Computed values

Compound, Space group, Theory, αa (300 K) [ppm/°C], αb (300 K) [ppm/°C], Linear thermal expansion coefficient along the c axis at 300 K [ppm/°C], expt.
ZrRhP, Pnma, DFT (r2SCAN), 9.2, 7.5, 9.2, -
hexagonal CoRu7, "P-6m2, No. 187", DFT (r2SCAN), 6.2, 6.2, 9.1, -
anatase titanium dioxide, "I41/amd, No. 141", DFT (r2SCAN), 7.0, 7.0, 4.3, "linear thermal expansion coefficient 4.68 10⁻⁶/K (anatase, in the basal plane, 313 K), linear thermal expansion coefficient 6.64 10⁻⁶/K (anatase, along c, 298 K)"
orthorhombic ordered Hg0.25Zn0.75O, "Pmn21, No. 31", DFT (r2SCAN), 4.0, 3.0, 3.6, -